## perovskite SrSnO3, (001) film at 0% biaxial strain, space group Pnma, pseudocubic axes a ≤ b
DFT (LDA) results
remark: the same calculation in r2SCAN+rVV10 missed its lab check; r2SCAN+rVV10 missed a lab check of how strain shifts anatase's soft mode
soft-mode share of the ionic permittivity along a: 0.20
soft-mode share of the ionic permittivity along c: 0.19